Calculated properties

crystal	space group	system	theory	remark	result
bixbyite In2O3	Ia-3	Ga on In's site next to N on O's site, charge +3, spin 1, on the In site with 6 O at a mean 2.19 Å, about C1 symmetry, nucleus: Ga with 4 O at 1.89 to 1.97 Å and 1 N at 2.06 Å, part of the defect, 2.06 Å from the atom with the most spin	DD-PBE0 on HSE06 geometries	the ground state is unsure; the isotropic part lacks core polarization	Fermi contact term for ⁶⁹Ga 61.3 MHz; anisotropic part (A∥ − a_iso)/2 of the ⁶⁹Ga hyperfine interaction 13.0 MHz
trigonal Al3Pd2	P-3m1	freestanding NW (wire axis ∥ [0001], D = 0.44 nm), 5 atoms per unit cell, composition Al3Pd2, T = 300 K, transport along the wire axis	PBEsol + non-self-consistent spin-orbit coupling on rescaled r2SCAN geometries	not checked against measurements; very sensitive to the Fermi level	ballistic conductance G_b 1.25 G₀; specific ballistic conductance G_b/A 0.629 ×10¹⁵ S/m²; ballistic conductance per unit area normalised by its bulk value 1.40; conductivity relative to bulk at the same constant relaxation time 1.10
interstitial H in amorphous Sn-Zn oxide (Sn:Zn = 1:1)	-	Fermi level at the conduction band minimum, against ½H2	HSE06 (relaxed in HSE06)	a learned potential made the glass; not checked against measurements	std. dev. over samples of E_f at the most stable site, charge +1 0.09 eV; standard deviation of the per-sample minimum formation energy over sites for q = -1 (non-hydride configurations excluded at q = -1) 0.16 eV
cyclo[CCHCHCHCH](a) → CHCHCHCCH(a) step on a CoSi2(110) slab with mixed Co–Si termination	-	-	harmonic transition-state theory on optB88-vdW//rev-vdW-DF2	the same calculation in rev-vdW-DF2 missed its lab check on barriers; the saddle is mainly another motion than the bond's breaking	log10 k_f(200 °C) in s⁻¹ 1.5; log10 k_f(300 °C) in s⁻¹ 3.5; log10 k_f(400 °C) in s⁻¹ 5.0; log10 k_r (s⁻¹) for the reverse reaction at 300 °C -0.1
Mg segregated to the coincidence interface between Cu(111) and C-terminated 3C-SiC(-1-1-1)	-	one solute per 0.72 nm² of interface, lattice-matched at 13:9 surface cells with a 13.9° twist, mismatch strain of -1.4% and -1.4% taken up by SiC	RPBE	the same calculation in r2SCAN missed its lab check; an idealized interface, with no sites tried inside the SiC; includes a transfer of charge that parted faces wouldn't have	Rice-Wang change in work of separation per solute atom, solute on the SiC fracture surface (negative if embrittling) -0.77 eV
bare θ-TaN(0001), ending in Ta	-	C atom (in C4H12NSi; bonded to 3 H and N; C-N 1.47 Å) of reacted SiMe2(NMe2)2 (split into C4H12NSi (on Ta) and C2H6N (on Ta)), adsorbate coverage of 1.12 per nm²	r2SCAN ΔSCF on r2SCAN+rVV10 geometries	its lab check passed, but had no case like this; the surface is metastable, as it has a lower form; other products may be lower	C 1s binding energy (referenced to the Fermi level, calibrated to one measured line) 285.59 eV
aqueous oxidation of the Si-H bond of Si(SiH3)2F-H (a cluster model of silicon) by peracetic acid with HF	-	3 extra explicit H2O, preassociated etchant at 1 mol/L, multistep oxidation	LC-ωPBE-D3(BJ)/SMD//B3LYP-D4	this method missed its lab check	ΔG_RC relative to isolated reactants (T = 25 °C) 19.2 kJ mol⁻¹; ΔG of the adduct intermediate with respect to the separate reactants at 25 °C 33.4 kJ mol⁻¹; Gibbs energy of the second transition state relative to the separated reactants, H–O forms, Si–H breaks, O–O breaks and 2 H transfers, 25 °C 113.3 kJ mol⁻¹; Gibbs free energy change from the separated reactants to the product complex at 25 °C -430.7 kJ mol⁻¹
cubic BP	F-43m	shear plane (111), shear direction [-1-12], remaining stresses zero	r2SCAN meta-GGA	this method missed its lab check	theoretical strength in shear τ_th (first local maximum of the Cauchy stress) 40.5 GPa; τ_ideal/G 0.254
sapphire (Al2O3)	-	pair made of a native O interstitial and Y substituting for Al, net charge 0 e	r2SCAN meta-GGA	such values missed their lab check, which had only other elements	initial-state Al 2p core-level shift ΔE_B with respect to the perfect crystal for the atom at 2.3 Å from the defect centre -0.56 eV; initial-state Al 2p core-level shift ΔE_B with respect to the perfect crystal for the atom at 2.4 Å from the defect centre 0.22 eV; initial-state Al 2p core-level shift ΔE_B with respect to the perfect crystal for the atom at 2.8 Å from the defect centre 0.17 eV; initial-state Al 2p core-level shift ΔE_B with respect to the perfect crystal for the atom at 3.7 Å from the defect centre 0.13 eV
3C-SiC (F-43m) with Mg on 6.25% of the C sites (3.0×10²¹ cm⁻³)	-	periodic array of neutral dopants, at the undoped r2SCAN lattice, site symmetry 3m, no spin-orbit coupling	r2SCAN meta-GGA	not checked against measurements; another form is close in energy, and other methods may prefer it; other states lie between the host-like edges	calculated change in E_g with doping (host-like valence edge to host-like conduction edge) 0.199 eV
hydroxyl-covered monoclinic HfO2(-111) with OH densities of 2.3 nm⁻² (terminal) and 2.3 nm⁻² (bridging)	-	surface Hf atom (bonded to 6 O, and to N of the adsorbate; 1.8 Å below the adsorbate-free surface's top heavy atom) beside intact adsorbed SiH3(NEt2), adsorbate coverage of 0.76 per nm²	r2SCAN on r2SCAN+rVV10 geometries	-	ground-state partial charge on Hf from Bader analysis 2.64 e; QTAIM charge of Hf in the presence of the core hole, including the hole's charge 2.77 e
α-cristobalite SiO2(101) surface with 4.9 single silanol groups per nm²	-	band of the umbrella of CH3 bonded to Si (3 modes per cell) at the reacting site before the step O-SiMe3* + GaMe3 → O-GaMe2* + SiMe4 (earlier: SiMe3(NMe2) binds at O-H and loses NMe2 as HNMe2), 1.6 nm² per periodic cell	rev-vdW-DF2	such values missed their lab check in r2SCAN+rVV10	intensity-weighted mean harmonic frequency 1243 cm⁻¹
the reaction HCHO* → HCO* + H* on Ru(0001) precovered with 2.5 acac per nm²	-	1.59 nm² cell, acac: acetylacetonate	RPBE//rev-vdW-DF2	the clean surface's cell may differ in width	transition-state destabilization relative to the clean surface, both energies referenced to the gas (positive = less stable) 0.67 eV
amorphous Ga-Zn-O with Ga:Zn = 1:1	-	Zn atom (bonded to 5 O at 2.00 to 2.13 Å), non-defective cell, melt-quench realization 5	HSE06 on r2SCAN geometries	such values missed their lab check; a learned potential made the glass	nuclear quadrupole coupling constant C_Q of ⁶⁷Zn 25.0 MHz
insertion RhCl3(g) + SiHCl(g) → Rh(SiHCl2)Cl2(g)	-	-	transition-state theory with Eckart tunneling on ωB97M-V//ωB97X-D3(BJ)	this method missed its lab check on rates; in ωB97M-V at 300 °C it's limited by collisions, so only an upper bound; a ground state's spin is unsure; overstated, as the saddle lies below the reactants; may be far slower at low pressure	log10 of the high-pressure-limit rate constant (cm³ molecule⁻¹ s⁻¹) at 100 °C -9.5; log10 of the high-pressure-limit rate constant (cm³ molecule⁻¹ s⁻¹) at 200 °C -9.5; log10 of the high-pressure-limit rate constant (cm³ molecule⁻¹ s⁻¹) at 300 °C -9.4; log10 of the high-pressure-limit rate constant (cm³ molecule⁻¹ s⁻¹) at 400 °C -9.4
reaction Ru(CO)* → Ru* + CO* on Al-terminated RuAl(100) precovered with 16.7 O per nm²	-	slab cell with a surface area of 1.07 nm²	optB88-vdW//rev-vdW-DF2	the same calculation in rev-vdW-DF2 missed its lab check on clean surfaces' barriers; the surface itself rearranges; the layer rearranges into a lower form than its reference; the layer has a lower arrangement that the search missed; counts from the reactant's rearranged layer; the top may be too high, as its layer is in a higher form than the reactant's; only an estimate, as no saddle converged	E_TS − E_IS, with the adsorbed reactant as initial state 1.44 eV
amorphous 3:1:1 indium-gallium-zinc oxide	-	O atom (of a hydroxyl; neighbours Zn at 1.97 Å (which has 4 O), In at 2.17 Å (6 O), In at 2.60 Å (6 O); H at 0.975 Å; 0.98 Å from the defect) at interstitial H (charge -1; as a hydroxyl; nearest metals Zn at 2.4 Å, In at 2.6 Å, Ga at 2.6 Å, In at 2.7 Å and In at 2.9 Å)	LAK ΔSCF on r2SCAN geometries	a learned potential made the glass; metals trap two of the electrons, and in HSE06 such forms are almost never as stable as charge +1; includes a lasting rearrangement of the glass; without the cell's charged background, about 0.2 eV higher per unit of positive charge	XPS chemical shift ΔE_b of the O 1s level relative to its mean in the defect-free film 1.36 eV
tetragonal ZrSiO4	I41/amd	pair made of an O vacancy and Al substituting for Si, charge +1, atom: O with 1 Al at 1.72 Å and 2 Zr at 2.04 to 2.28 Å, 1.7 Å from the defect	PBEsol ΔSCF on r2SCAN geometries	such values missed their lab check	ΔE_B(O 1s) relative to the perfect crystal -0.79 eV
Si0.5Ge0.5(100) 2×1 with a single Cl bonded to each dimer atom	-	etch step (*Si)GeCl3 + Cl(g) → *Si• + GeCl4(g) (Cl• breaking the last Ge-Si back bond, from the Ge side; once the site has reacted with 2 Cl2), 1.22 nm² cell, Ge site starting with 2.17, 2.18 and 2.19 Å bonds to Cl and one 2.53 Å bond to Si	transition-state theory on rev-vdW-DF2//r2SCAN+rVV10	r2SCAN+rVV10 missed its lab check on barriers; a lower path may exist; includes the strain of a crowded layer; one random arrangement of the alloy; semilocal DFT tends to lower or remove radicals' barriers	lg(k/s⁻¹) at 25 °C, reactant already adsorbed 7.6; lg(k/s⁻¹) at 250 °C, reactant already adsorbed 9.6; lg(k/s⁻¹) at 600 °C, reactant already adsorbed 10.7
first transition state for oxidising the Si-Si bond of the cluster Si(SiH3)F2-SiH3 (modelling silicon) with H2O2 in water	-	4 further explicit waters, etchant at 1 mol/L, multistep oxidation; at this point: Si-O forms and H transfer	B3LYP-D4/C-PCM	-	r(Si–Si_leaving) 2.363 Å; magnitude of the imaginary frequency ν‡ 435 cm⁻¹; r(Si–O, forming) 1.961 Å; angle between the forming bond and the leaving-group bond 87 deg
reaction O3* → O2* + O* on Rh(111) precovered with 1.3 hfac per nm²	-	1.57 nm² cell, hfac: hexafluoroacetylacetonate	optB88-vdW//rev-vdW-DF2	the same calculation in rev-vdW-DF2 missed its lab check on clean surfaces' barriers; no saddle, as the path falls straight to the products; a reactant or product has no intact minimum	proposed-path peak energy vs. separately adsorbed products 2.40 eV; highest energy on the proposed pathway, relative to the vapour-phase reactant -2.90 eV
TaC/Al0.75Y0.25N/TaC stack in short circuit ((0001)-oriented wurtzite film, Ta-terminated (111) electrodes)	-	8 cation layers, ordered alloy whose minority cations form zigzag chains, rocksalt TaC pseudomorphic to the film, single ferroelectric domain, abrupt junctions	PBEsol on r2SCAN+rVV10 geometries	the same calculation in HSE06 missed its lab check; the electrode is strained by up to 6.2%	Schottky barrier for electrons Φ_Bn (P away from the contact) 0.64 eV; Φ_n (P pointing toward the interface) 0.88 eV; hole Schottky barrier height with polarization pointing away from the interface 2.09 eV; p-type SBH (polarization into the interface) 1.85 eV
the reaction HCOOH* → HCO* + OH* on Ir(100)	-	-	r2SCAN+rVV10//rev-vdW-DF2	the same calculation in rev-vdW-DF2 missed its lab check	E_TS − E_IS, with the adsorbed reactant as initial state 0.19 eV; E_TS relative to the gas-phase reactant -0.86 eV
tetragonal Al2Cu	I4/mcm	randomly distributed Re_Cu substitutional defects, concentration 36% on the copper sublattice, 11.9 per 100 sites overall	r2SCAN on PBEsol geometries	not fully relaxed	density of states at the Fermi level 0.38 states/(eV atom)